{"formula": "interfacial Si dangling bond (O₂Si back-bonds) at the Si(111)/SiO₂ interface", "case": "1.4 Å into the amorphous SiO2 from interface 1, total charge 0, reaction: Si• + HF → Si-F + H", "xc": "r2SCAN+rVV10", "remark": "one path at one site in one model; the released atom ends up bonded, not free; not checked against measurements", "formation energy of the initial state from the neutral dangling bond and gas-phase HF [eV]": -0.36, "ΔE_TS vs. DB⁰ + HF(g) [eV]": -0.25}
{"formula": "a Ge dangling bond (backed by three O) near the interface of nitrided GeO2 on Ge(001)", "case": "5.1 Å into the amorphous GeO2 from interface 1, total charge 0, reaction: Ge• + HF → Ge-F + H", "xc": "r2SCAN+rVV10", "remark": "one path at one site in one model; the released atom ends up bonded, not free; not checked against measurements", "formation energy of the initial state from the neutral dangling bond and gas-phase HF [eV]": -0.54, "ΔE_TS vs. DB⁰ + HF(g) [eV]": 1.07, "final-state energy relative to the isolated neutral dangling bond and gas-phase HF [eV]": -0.62}
{"formula": "Ga dangling bond back-bonded to three N atoms near the interface of Si₃N₄ on the polar faces of GaN", "case": "0.6 Å into the GaN from interface 1, the Ga face, (0001), of GaN against Si3N4, total charge 0, reaction: Ga• + HF → Ga-F + H", "xc": "r2SCAN", "remark": "one path at one site in one model; the released atom ends up bonded, not free; an end point may not be fully relaxed; not checked against measurements", "formation energy of the initial state from the neutral dangling bond and gas-phase HF [eV]": 0.57}